Formula	Symmetry	Case	Functional	Remark	Result
monoclinic ZrO2	P21/c	C on O's site next to Ta on Zr's site, charge 0, spin 1/2, on the O site with 4 Zr at a mean 2.21 Å, about C1 symmetry, nucleus: O with 3 Zr at 2.15 to 2.28 Å and 1 Ta at 2.21 Å, 2.54 Å from the atom with the most spin	HSE06	this charge is never the stable one	local p-channel spin population (PAW-sphere projection) 0.044 electrons
Mg-doped polar orthorhombic Hf<sub>0.25</sub>Zr<sub>0.75</sub>O<sub>2</sub> (Pca2₁) with Mg on 6.25% of cation sites and charge-compensating vacancies on 3.12% of O sites	-	stress-free, Zr<sub>23</sub>Hf<sub>7</sub>Mg<sub>2</sub>O<sub>62</sub> SQS supercell, one configuration	r2SCAN	not checked against measurements	average high-frequency dielectric constant ε<sub>∞</sub> 4.81
vacant Al site near the boundary between Al<sub>2</sub>O<sub>3</sub> and Al<sub>0.25</sub>Ga<sub>0.75</sub>N(0001)	-	3.4 Å into the Al<sub>0.25</sub>Ga<sub>0.75</sub>N from interface 1 (Ga-face (0001) Al<sub>0.25</sub>Ga<sub>0.75</sub>N against Al<sub>2</sub>O<sub>3</sub>), site bonded to 4 N	TASK	one site in one model; one charge is only metastable; the defect moves or rebonds away from this site; the same calculation in HSE06 missed its lab check	ε(+4/+3) − E<sub>VBM</sub>, Al<sub>0.25</sub>Ga<sub>0.75</sub>N -0.77 eV
F-43m InSb containing 4.5×10²⁰ cm⁻³ of Hg_In defects (3.12% of In sites)	-	ordered array of neutral impurities with -43m local symmetry, at the pure host's r2SCAN+rVV10 lattice parameters	r2SCAN	not checked against measurements	mean radius R<sub>1</sub> of the first coordination shell of Hg 2.790 Å; magnitude of the Hg off-centring from the lattice site 0.00 Å; mean nearest-neighbour distance at the substitution site in the pristine host 2.824 Å
wurtzite AlN	P63mc	Mo on Al's site, net spin 2 μB at charge +1 and 1 μB at charge 0	r2SCAN + one-dimensional multiphonon theory with HSE06 coupling	the spin is unsure; from an extrapolated curve; other routes probably dominate; depends on where the coupling is taken; such values missed their lab check badly, and real capture can be far faster	electron capture cross-section σ<sub>n</sub> at 300 K via direct multiphonon emission, defect charge q = +1 before capture 3.6e-18 cm²
HfZrO4	Pc	Ta on Hf's site next to interstitial O, an ordered alloy, in its lowest form at each charge	HSE06	not checked against measurements	lowest diagonal component of the elastic dipole tensor in its principal axes, for charge state -1 and a Fermi level at the valence band edge (positive if it swells the crystal) -4.3 eV; intermediate principal double-force moment of the defect (elastic dipole, positive = expansive), charge -1, Fermi level at the top of the valence band -0.8 eV; largest principal elastic dipole component, q = -1, Fermi level referenced to and set at the VBM (positive sign for lattice dilation) 13.4 eV
cubic BAs	-	diffusion of B-site Zr via B vacancies, path: the lowest for long-range travel, charge -2	PBEsol	a rival form or path lies close; not checked against measurements	activation volume for migration (positive when the barrier increases with pressure) -1.0 Å³; lowest slope of migration energy vs. tensile biaxial strain in the (001) plane among hop orientations -195 meV/%; biaxial strain sensitivity of the activation energy for migration, (001) plane, tension positive, signed maximum over orientations 155 meV/%; min. dE_m/dε over orientations (uniaxial stress ∥ [110], tensile ε > 0) -179 meV/%; upper limit over orientations of the slope of hopping barrier versus tensile strain, uniaxial loading along [110] 135 meV/%
Si diffusion in the fcc Rh matrix, away from grain boundaries	-	-	PBEsol	the same calculation in r2SCAN missed its lab check	migration barrier of the Si_Rh–V_Rh complex 1.31 eV
vitreous Ga<sub>2</sub>O<sub>3</sub>	-	reaction Ga-O + HCl → Ga-Cl + H-O of one molecule with one Ga-O bond, single site chosen for a low-energy TS and product: bond length 1.79 Å, Ga under attack bound to 4 O, departing O bound to 2 Ga with a bond angle of 103°	PBE0-D3(BJ) on r2SCAN+rVV10 geometries	a learned potential made the glass	calculated band gap E<sub>g</sub> at Γ of the pristine host (no molecule present) 4.58 eV
a single Ag adatom on Al(110)	-	-	transition-state theory on PBEsol with r2SCAN+rVV10's prefactor	the same calculation in r2SCAN+rVV10 missed its lab check on barriers	rate constant k<sub>hop</sub>(25 °C) per path, second easiest direction 0.00012 s⁻¹; rate constant k<sub>hop</sub>(100 °C) per path, second easiest direction 0.24 s⁻¹; rate constant k<sub>hop</sub>(250 °C) per path, second easiest direction 1400 s⁻¹; rate constant k<sub>hop</sub>(400 °C) per path, second easiest direction 170000 s⁻¹
hexafluorobutadiene adsorbed on Si(100)-(2×1), with one F on each dimer atom	-	not dissociated, surface concentration 0.85E14 cm-2	r2SCAN+rVV10	at best metastable, as a reacted form is lower in r2SCAN+rVV10	net charge of the adsorbed species by Bader partitioning -0.01 e; shift in the local vacuum level above the surface upon adsorption -0.14 eV
amorphous indium-gallium oxide (3:1 In:Ga)	-	In atom (bonded to 5 O; to 6 O without the defect; 3.80 Å from the defect) at interstitial H (charge -1; as a hydroxyl; nearest metals Ga at 2.3 Å, Ga at 2.4 Å, In at 2.8 Å, In at 3.0 Å and In at 3.1 Å)	r2SCAN	not checked against measurements; a learned potential made the glass; it may ionize in a larger cell; metals trap two of the electrons, and in HSE06 such forms are almost never as stable as charge +1; without the cell's charged background, about 0.2 eV higher per unit of positive charge; with the core hole its sign may differ	initial-state In 1s core-level binding energy shift relative to the In average in the defect-free film 0.59 eV; initial-state In 1s core-level shift (CLS) from the same atom's binding energy in the pristine structure 0.04 eV
decomposition Al(CH<sub>3</sub>)<sub>3</sub>* → Al(CH<sub>3</sub>)<sub>2</sub>* + CH<sub>3</sub>* at 1.2 iPr-dad nm⁻² precoverage on Al/Ni-terminated NiAl(110)	-	1.64 nm² cell, iPr-dad: 1,4-diisopropyl-1,4-diazabutadiene	RPBE//rev-vdW-DF2	the reactant is unbound in this method, so this means little	transition-state energy relative to the adsorbed reactant 0.25 eV
reaction Cu(hfac)2* → Cu(CF3C(O)CC(CF3)O)(hfac)* + H* on Al-terminated θ-CuAl2(001) precovered with 10.9 H per nm²	-	1.83 nm² cell, hfac: hexafluoroacetylacetonate	harmonic transition-state theory on rev-vdW-DF2	this method missed its lab check on clean surfaces' barriers; the surface itself rearranges; the layer rearranges into a higher form than its reference, and a lower one may exist; it may split as it lands; the barrier may be too high, as the path starts above the reactants' lowest state; a lower path, on which other bonds change too, may exist; may be too fast, as any rise to the separated fragments isn't counted; further bonds break past the saddle	log₁₀ of the forward rate constant k<sub>f</sub> (s⁻¹) at 200 °C -22.0; log₁₀ of the forward rate constant k<sub>f</sub> (s⁻¹) at 300 °C -15.7; log₁₀ of the forward rate constant k<sub>f</sub> (s⁻¹) at 400 °C -11.2
gaseous Fe(PF3)3	-	name: tris(trifluorophosphine)iron	binary-encounter-Bethe (BEB) theory on Hartree-Fock orbitals with an ωB97M-V threshold	not checked against measurements	k<sub>iz</sub> (Maxwellian, T<sub>e</sub> = 2 eV) 3.3e-16 m³/s; k<sub>iz</sub> (Maxwellian, T<sub>e</sub> = 3 eV) 2.1e-15 m³/s; k<sub>iz</sub> (Maxwellian, T<sub>e</sub> = 5 eV) 1.3e-14 m³/s
θ-Al<sub>2</sub>O<sub>3</sub>	-	vacancy–N defect pair (VAl–NO), charge +1, spin 1/2, on the Al site with 4 O at a mean 1.77 Å and the O site with 3 Al at a mean 1.83 Å, about C1 symmetry, nucleus: N with 1 O at 1.20 Å, part of the defect and with the most spin	PBEsol on HSE06 geometries	-	a<sub>iso</sub>(¹⁴N) 10.5 MHz; nitrogen-14 anisotropic hyperfine parameter (A∥ − a)/2 39.7 MHz; ¹⁴N nuclear quadrupole coupling constant 5.79 MHz; integrated spin magnetization in the atom's Voronoi volume 0.679 electrons